compound  symmetry  case  functional  V/N [Å³/atom]
Ge2CO2  I-4m2  -2% biaxial strain in the (001) plane  PBE+D3  12.2